DFT-r2SCAN predicts that LiGaTeS [#33] has a calculated density of 3.94 g/cm3, an energy above the convex hull of competing phases of 19 meV per atom and an E_coh per atom of 3.36 eV per atom.

r2SCAN+rVV10 gives LaPS₄ [#58] a computed bandgap of 2.3 eV.